According to HSE06-D3//r2SCAN+rVV10, F2 precursor or reactant on a fluorinated hexagonal wurtzite ZnO(10-10) surface with 11.9 fluorine atoms per nm² (coverage 0.75 per nm², reacted: split into 2 × F (on Zn), 1 F-F bond opened) (remark: not checked against measurements; the surface is metastable, as it has a lower form; other products may be lower) has a reactive adsorption energy from the gas (negative if exothermic) of -3.24 eV.

At the ωB97M-V//r2SCAN+rVV10 level, Ta(NMe2)5 adsorbed on amorphous InGaZnO4 with 6.9 OH per nm² (coverage 0.86 per nm², reacted: TaC10H31N5 (with H from the surface, on Ga and O)) (remark: not checked against measurements; one small patch, and a learned potential made the glass; the surface is metastable, as it has a lower form; other products may be lower) shows a reactive adsorption energy from the gas (negative if exothermic) of -2.10 eV.

At the rev-vdW-DF2 level, Al2Cl6(ads) on clean Cu(111) (coverage 1.14 per nm², reacted: split into Al2Cl5 (on Cu) and Cl (on Cu), 2 Al-Cl bonds opened) (remark: the same calculation in r2SCAN+rVV10 missed its lab check; other products may be lower) shows a reactive adsorption energy from the gas (negative if exothermic) of -1.56 eV.

At the r2SCAN+rVV10 level, MoOCl4 adsorbed on bare RuO2(110) (coverage 0.85 per nm², reacted: split into MoOCl3 (on O and Ru) and Cl (on Ru), 1 Mo-Cl bond opened) (remark: this method missed its lab check; the slab's magnetism is unchecked; the slab's magnetism is probably much exaggerated; other products may be lower) shows a reactive adsorption energy from the gas (negative if exothermic) of -3.42 eV.

At the r2SCAN+rVV10 level, trisilylamine adsorbed on bare α-Al2O3(0001) (coverage 0.73 per nm², reacted: split into Si3NH8 (on Al and O) and H (on Al), 1 Si-H bond opened) (remark: not checked against measurements; other products may be lower) shows a reactive adsorption energy from the gas (negative if exothermic) of -2.51 eV.

According to r2SCAN+rVV10, SiMe3(OMe) adsorbed on bare RuAl(110) (coverage 1.00 per nm², reacted: split into SiC3H9O (on Al and Ru) and CH3 (on Al and Ru), 1 C-O bond opened) (remark: this method missed its lab check; other products may be lower) has a reactive adsorption energy from the gas (negative if exothermic) of -2.47 eV.

According to ωB97M-V//r2SCAN+rVV10, AlMe3 adsorbed on amorphous SiO2 with 4.1 OH per nm² (coverage 0.69 per nm², reacted: split into AlC2H6 (on O) and CH3 (on Si), 1 Al-C bond opened) (remark: the same calculation in r2SCAN+rVV10 missed its lab check; one small patch, and a learned potential made the glass; counts from the monomer, though the vapour can be largely dimers; the surface is metastable, as it has a lower form; other products may be lower) has a reactive adsorption energy from the gas (negative if exothermic) of -2.38 eV.

At the rev-vdW-DF2//r2SCAN+rVV10 level, dicobalt hexacarbonyl tert-butylacetylene adsorbed on bare monoclinic HfO2(-111) (coverage 0.76 per nm², reacted: 3 of its O on 1 Hf, 1 of its Co on 1 O, rearranged, and in the adsorbate 1 Co-C bond opened and 1 C-C and 2 Co-C bonds formed) (remark: not checked against measurements; other products may be lower) shows a reactive adsorption energy from the gas (negative if exothermic) of -1.77 eV.

At the r2SCAN+rVV10 level, SiBr4 on Ru(0001) bearing a (2×2) quarter layer of O at hcp sites (coverage 0.99 per nm², reacted: split into SiBr2 (on O and Ru) and 2 × Br (on Ru), 2 Br-Si bonds opened) (remark: not checked against measurements; other products may be lower) shows a reactive adsorption energy from the gas (negative if exothermic) of -4.04 eV.

At the vdW-DF2 level, AlMe2(OiPr) adsorbed on bare Mo(110) (coverage 0.89 per nm², reacted: split into AlC4H10O (on Mo) and CH3 (on Mo), 1 Al-C bond opened) (remark: the same calculation in r2SCAN+rVV10 missed its lab check; counts from the monomer, though the vapour can be largely dimers; other products may be lower) shows a reactive adsorption energy from the gas (negative if exothermic) of -1.67 eV.

At the HSE06-D3//r2SCAN+rVV10 level, GeCl4 adsorbed on bare Si(100), with buckled dimers (p(2×2)) (coverage 0.85 per nm², reacted: split into GeCl2 (on Si) and 2 × Cl (on Si), 2 Ge-Cl bonds opened) (remark: the same calculation in r2SCAN+rVV10 missed its lab check; other products may be lower) shows a reactive adsorption energy from the gas (negative if exothermic) of -5.16 eV.

At the rev-vdW-DF2//r2SCAN+rVV10 level, CF2 adsorbed on the clean β-Ga2O3(010) surface (coverage 0.73 per nm², reacted: split into CF (on Ga and O) and F (on Ga), 1 C-F bond opened) (remark: not checked against measurements; the surface is metastable, as it has a lower form; other products may be lower) shows a reactive adsorption energy from the gas (negative if exothermic) of -4.10 eV.

At the RPBE-D3//r2SCAN+rVV10 level, NH3 on GaN(0001) where there are three Cl to every four outermost Ga atoms (coverage 0.95 per nm², reacted: its N on 1 Ga, Cl came loose from the slab, and in the surface 4 Ga-Cl bonds opened and 1 Ga-Cl bond formed) (remark: not checked against measurements; the slab has an unscreened polarization field; other products may be lower) shows a reactive adsorption energy from the gas (negative if exothermic) of -1.32 eV.

At the r2SCAN+rVV10 level, MeSO3H adsorbed on amorphous Si3N4 with 4.3 NH2 and 4.3 NH per nm² (coverage 0.86 per nm², reacted: split into CH3SO3 (on Si) and H (on N), 1 O-H bond opened) (remark: not checked against measurements; one small patch, and a learned potential made the glass; the surface is metastable, as it has a lower form; other products may be lower) shows a reactive adsorption energy from the gas (negative if exothermic) of -2.02 eV.

At the vdW-DF2 level, H2S adsorbed on bare Ta(110) (coverage 0.81 per nm², reacted: split into S (on Ta) and 2 × H (on Ta), 2 S-H bonds opened) (remark: the same calculation in r2SCAN+rVV10 missed its lab check; other products may be lower) shows a reactive adsorption energy from the gas (negative if exothermic) of -4.74 eV.

According to rev-vdW-DF2, MeOH adsorbed on bare TiN(111), ending in Ti (coverage 1.08 per nm², reacted: split into CH3 (on Ti) and OH (on Ti), 1 C-O bond opened) (remark: the same calculation in r2SCAN+rVV10 missed its lab check; other products may be lower) has a reactive adsorption energy from the gas (negative if exothermic) of -4.77 eV.

According to HSE06-D3//r2SCAN+rVV10, atomic H adsorbed on Ge(111), with one H on each top Ge atom (coverage 0.80 per nm², reacted: H2 (with H from the surface, unbound)) (remark: not checked against measurements; other products may be lower) has a reactive adsorption energy from the gas (negative if exothermic) of -1.44 eV.

According to HSE06-D3//r2SCAN+rVV10, adsorbed TMA on the clean AlN (10-10) facet (coverage 1.08 per nm², reacted: split into AlC2H6 (on Al and N) and CH3 (on Al), 1 Al-C bond opened) (remark: not checked against measurements; counts from the monomer, though the vapour can be largely dimers; other products may be lower) has a reactive adsorption energy from the gas (negative if exothermic) of -3.76 eV.

At the RPBE-D3//r2SCAN+rVV10 level, HF adsorbed on fluorinated bixbyite Y2O3(111) with 9.3 F per nm² (coverage 0.52 per nm², reacted: split into F (on Y) and H (on O), 1 F-H bond opened) (remark: not checked against measurements; one of several forms of this termination; other products may be lower) shows a reactive adsorption energy from the gas (negative if exothermic) of -1.19 eV.

According to rev-vdW-DF2//r2SCAN+rVV10, HCl adsorbed on hydroxylated m-ZrO2(001), 7.5 bridging OH nm⁻² (coverage 0.93 per nm², reacted: split into Cl (on Zr) and H (on O), 1 Cl-H bond opened) (remark: not checked against measurements; other products may be lower) has a reactive adsorption energy from the gas (negative if exothermic) of -1.31 eV.

According to r2SCAN+rVV10, HfI4 on unpassivated NiSi(010) in Pnma notation (short axis = b) (coverage 0.89 per nm², reacted: split into HfI2 (on Ni and Si), I (on Ni) and I (on Si), 2 Hf-I bonds opened) (remark: not checked against measurements; the thin slab distorts; the surface is metastable, as it has a lower form; other products may be lower) has a reactive adsorption energy from the gas (negative if exothermic) of -3.32 eV.

According to RPBE-D3//r2SCAN+rVV10, Ti(NMe2)4 adsorbed on hydroxylated anatase TiO2(001), with 4.7 terminal OH per nm² (coverage 0.78 per nm², reacted: TiC8H25N4 (with H from the surface, on O)) (remark: not checked against measurements; the real surface's reconstruction is left out; other products may be lower) has a reactive adsorption energy from the gas (negative if exothermic) of -2.12 eV.

At the rev-vdW-DF2 level, H2 adsorbed on W(110)-(2×1)-O with 0.5 ML O in threefold hollows (coverage 0.88 per nm², reacted: split into 2 × H (on W), 1 H-H bond opened) (remark: not checked against measurements; other products may be lower) shows a reactive adsorption energy from the gas (negative if exothermic) of -0.90 eV.

According to vdW-DF2, SiH2(ads) on clean Ir(111) (coverage 0.98 per nm², reacted: split into SiH (on Ir) and H (on Ir), 1 Si-H bond opened) (remark: the same calculation in r2SCAN+rVV10 missed its lab check) has a reactive adsorption energy from the gas (negative if exothermic) of -3.91 eV.